Simulation summary

At the LAK on r2SCAN geometries level, a Zn atom (neighbours O at 1.91, 1.91 and 2.02 Å; H at 1.71 Å; nearest metal Zn at 2.83 Å; 1.71 Å from the defect) at interstitial H (charge -1; as H on metal; nearest metals Zn at 1.7 Å, Zn at 1.7 Å, Zn at 2.8 Å, Ga at 2.8 Å and Zn at 3.1 Å) in amorphous Ga-Zn oxide (Ga:Zn = 1:2) (remark: such values missed their lab check; a learned potential made the glass; usually not the lowest form at this charge) shows a zinc-67 quadrupolar coupling C_Q of -21.5 MHz and a ηQ of 0.46. According to LAK on r2SCAN geometries, a Zn atom (bonded to 4 O; 3.59 Å from the defect) at an O vacancy holding one H (charge -1; as H on metal; the missing O was bonded to 2 In and 1 Zn; nearest metals In at 2.1 Å, In at 2.1 Å, Zn at 2.2 Å, Zn at 2.7 Å and Zn at 3.6 Å) in amorphous InGaZnO₄ with a low mass density of 4.75 g cm⁻³ (remark: such values missed their lab check; a learned potential made the glass; metals trap two of the electrons, and in HSE06 such forms are almost never as stable as charge +1) has a zinc-67 quadrupolar coupling C_Q of 11.6 MHz.